{"formula": "Ga3PAsSb", "sg": "Pm", "xc": "HSE06", "calculated largest gap near EF [eV]": 0.819, "calculated gap between the highest occupied and lowest unoccupied levels [eV]": 0.819}
{"formula": "Sc1 Se1(11-20) surface", "sg": "P-6m2", "case": "16.3 Å slab", "xc": "rev-vdW-DF2", "work function φ [eV]": 3.66}
{"formula": "Al6 B1 Ga1 N8", "sg": "F-43m", "case": "neutral N vacancy defect (Vac_N) (next to 3 Al and 1 Ga), 32-atom cell, μi = μi(pure element)", "xc": "HSE06", "remark": "doubtful: it includes the strain energy of another functional's geometry", "formation enthalpy [eV]": 5.38}
{"formula": "Co2 Mn1 Zn1", "sg": "Fm-3m", "xc": "HSE06", "D(E) averaged from about 0.4 eV below to about 0.4 eV above EF [states/eV per atom]": 0.316, "spin polarization near the Fermi level [%]": -17.23, "maximum site-projected spin moment [μB]": 3.548}